Mg2TiGeO6 in R3 | PBE+U | alloy formation enthalpy from the R-3 parent compounds MgTiO3 and MgGeO3: 22.10 meV atom⁻¹